Computed values

* 4H-SiC, pair made of a S atom occupying a C lattice site and a Si-site vacancy (S_C–V_Si), at the h site of C and the k site of Si, spin moment 2 μB in charge state 0 and 1 μB in charge state -1: DFT-HSE06 (remark: the spin is unsure) (0/-) thermodynamic transition level above the valence band edge 1.83 eV, (0/-) thermodynamic transition level below the conduction band edge 1.31 eV